Simulation summary

## YAu3 in Cmcm, (131) surface
r2SCAN meta-GGA results
surface energy γ: 1.0 J/m2

## Zn15Hf16RuO48 in P1, (011) surface
r2SCAN meta-GGA results
remark: perhaps lowered by a distortion
surface energy γ: 1.6 J/m2

## Zr4ZnN3 in P6_3/mmc, (0001) face
r2SCAN meta-GGA results
surface energy γ: 1.7 J/m2

## Ga2InSc2 in P4/mbm, (310) face
r2SCAN meta-GGA results
surface energy γ: 1.2 J/m2